BEEF-vdW gives Pb5SSe4 (I4/mmm, No. 139) a formation energy from the elements of -0.60 eV/atom.

MACE-MPA-0 (machine-learned potential) gives Lu2AgP2O (C2/m) a formation energy from the elements of -1.70 eV/atom.

r2SCAN predicts that Gd5ScTeO12 (P1) has a formation energy from the elements of -3.28 eV/atom.

PBEsol gives Mg3Sc4Rh (P4/mmm, No. 123) a formation energy from the elements of -0.26 eV/atom.

LDA gives Ni3N (P-6m2) a formation energy from the elements of 0.07 eV/atom. In the lab, Ni3N (P6322) shows a formation enthalpy of 0.85 kJ/mol (298 K).

r2SCAN gives potassium metagallate (KGaO2) (P6_3/mmc, No. 194) a formation energy from the elements of -1.90 eV/atom.

TM gives potassium selenate (K2SeO4) (I4/mmm, No. 139) a formation energy from the elements of -1.13 eV/atom. In experiments on K2SeO4 (Pnma), the formation enthalpy is -1110 kJ/mol, or -1.643 eV/atom (298 K).

HSE06 predicts that LiSiNO (Pmmn, No. 59) (remark: doubtful: it includes the strain energy of another functional's geometry) has a formation energy from the elements of -1.71 eV/atom.

LDA predicts that Ag2PbSiS2Se2 (C2, No. 5) has a formation energy from the elements of -0.39 eV/atom.

mBEEF predicts that Ru2CuAl3 (Cmmm, No. 65) (remark: doubtful: it includes the strain energy of another functional's geometry) has a formation energy from the elements of -0.76 eV/atom.

mBEEF gives Pd5Ga (P-62m, No. 189) (remark: doubtful: it includes the strain energy of another functional's geometry) a formation energy from the elements of -0.33 eV/atom.

r2SCAN+D3(BJ) gives Hf3ZrS8 (Pm) a formation energy from the elements of -1.89 eV/atom.

LDA gives LaRhIn5 (P4/mmm, No. 123) a formation energy from the elements of -0.53 eV/atom.

vdW-DF-cx gives ZrNb2TaS8 (P3m1, No. 156) (remark: doubtful: it includes the strain energy of another functional's geometry) a formation energy from the elements of -1.33 eV/atom.

PET-OMAD-S (machine-learned potential) predicts that CuHg2GaSe3S (P1, No. 1) has a formation energy from the elements of -0.34 eV/atom.

r2SCAN+D3(BJ)-ATM gives Mg2PtAl (P6_3/mmc, No. 194) a formation energy from the elements of -0.76 eV/atom.

MACE-MPA-0 (machine-learned potential) predicts that ScZn3GaS6 (R3m) has a formation energy from the elements of -0.98 eV/atom.

RPA@r2SCAN predicts that La2SeSHF (P3m1, No. 156) (1 + 1 superlattice) has a formation energy from the elements of -2.50 eV/atom.

PBEsol predicts that Mg2HfTiO6 (R3, No. 146) has a formation energy from the elements of -3.10 eV/atom.

r2SCAN+rVV10 gives Sn2Cl3Br (Cmcm, No. 63) a formation energy from the elements of -1.05 eV/atom.

MACE-MPA-0 (machine-learned potential) predicts that Ge5C3 (R3m, No. 160) has a formation energy from the elements of 0.51 eV/atom.

LDA gives Zn3BN3 (P4/mmm, No. 123) a formation energy from the elements of -0.22 eV/atom.

PBEsol predicts that TaNbCN (P-3m1, No. 164) has a formation energy from the elements of -0.69 eV/atom.

PET-OMat-S (machine-learned potential) predicts that HfZr2N (C2) has a formation energy from the elements of -0.99 eV/atom.

HSE06 gives WNbMo6 (Amm2) (remark: doubtful: it includes the strain energy of another functional's geometry) a formation energy from the elements of -0.06 eV/atom.

PBEsol gives Cu2InGaW4O16 (C2, No. 5) a formation energy from the elements of -1.87 eV/atom.

r2SCAN predicts that SrZn5 (P6/mmm, No. 191) has a formation energy from the elements of -0.18 eV/atom.

optB88-vdW predicts that K6H4IBr (C2/m, No. 12) has a formation energy from the elements of -0.94 eV/atom.

SevenNet-0 (machine-learned potential) predicts that BaTiRuAs2 (I-4m2, No. 119) has a formation energy from the elements of -0.90 eV/atom.

HSE06 predicts that Ti3InZn2 (P4/mmm, No. 123) (remark: doubtful: it includes the strain energy of another functional's geometry) has a formation energy from the elements of -0.16 eV/atom.

r2SCAN gives SrNi2As2 (I4/mmm, No. 139) a formation energy from the elements of -0.74 eV/atom.

WC gives RbSrBi (P4/nmm, No. 129) a formation energy from the elements of -0.71 eV/atom.